Computed values

According to r²SCAN on HSE06 geometries, nitrogen on the carbon site next to a carbon-on-silicon antisite defect in 4H-SiC (4H polytype, charge 0, spin 1/2, on the hexagonal site of C and the quasi-cubic site of Si, about Cs symmetry, nucleus: Si with 4 C at 1.87 to 1.90 Å, 2.66 Å from the atom with the most spin, mean of 2 alike) (remark: the isotropic part lacks core polarization) has a ²⁹Si isotropic hf coupling (Axx + Ayy + Azz)/3 of -72.2 MHz and a ²⁹Si anisotropic HFCC A_aniso (A∥ = A_iso + 2A_aniso) of -3.89 MHz.